Simulation summary

Crystal & Symmetry & Case & Functional & Remark & Result \\
\hline
barium zirconium iron oxide Ba2ZrFeO6 & #225 & - & r2SCAN & - & frequency of the lowest Γ-point optical mode (negative values denote imaginary frequencies) 125.3 cm^-1 \\
Zr2P2O & #12 & -1% (100) biaxial strain & HSE06 & - & theoretical band gap 0.0 eV \\
scandium cobalt rhodium silicide ScCoRhSi2 & #119 & - & rSCAN & - & E_f -0.9 eV/atom \\
iridium tin telluride IrSnTe4 & #12 & - & r2SCAN & - & shortest Sn–neighbor distance in the first coordination shell 2.930 Å; longest center-to-vertex distance in the Sn coordination polyhedron 2.965 Å \\
Fe2Ni3Pt intermetallic & #123 & - & HSE06 & doubtful: it relaxed to a cell whose proportions differ from the given one's by over 8% & E_f -0.2 eV/atom \\
InSbTe4 & #12 & - & optB88-vdW & - & E_f -0.2 eV/atom \\
Ag3Pt5 & Amm2 & on the lattice of Ag3Au5 & M11-L & - & theoretical band gap 0.0 eV \\
Cd5STe4 & #160 & - & HSE06 & - & mean atomic volume 33 Å3/atom \\
GaBiTeSe & #8 & - & MACE-MPA-0 (machine-learned potential) & - & mean atomic volume 30 Å3/atom \\
SrCu2SiS4 & I-42m & - & PET-MAD-S 1.6 (machine-learned potential) & without LO-TO splitting & highest-frequency Γ mode without LO–TO splitting 511 cm^-1 \\
NbPt2Ag & P4/mmm & - & rev-vdW-DF2 & - & DOS near EF (about ±0.2 eV) 0.739 states/eV per atom; ⟨vF⟩ 3.647 10⁵ m/s \\
TiRuAl2 & Fm-3m & on the lattice of TiAgAl2 & PBEsol+SOC & - & DOS near EF (about ±0.2 eV) 1.184 states/eV per atom; max. atomic spin moment ms 0.373 μ_B; maximum absolute site-resolved orbital moment m_orb 0.012 μ_B \\
SrPt3P & P4mm & - & HSE06 & - & frequency of the lowest Γ-point optical mode (negative values denote imaginary frequencies) 79.60 cm^-1 \\
In4GaAsBi4 & R3m & on the lattice of In4GaAsSb4 & BEEF-vdW & - & theoretical band gap 0.0 eV \\
CdAlSbS & R3m & - & MS-PBEl & - & mean atomic volume 28 Å3/atom \\
calcium zinc oxide CaZn4O5 & #139 & - & HSE06 & - & mass density 5.957 g/cm^3; mean nearest-neighbor separation 2.073 Å; a 3.156 Å; lattice constant c 21.36 Å; mean bond length between the Ca site and its 6 nearest neighbours 2.255 Å \\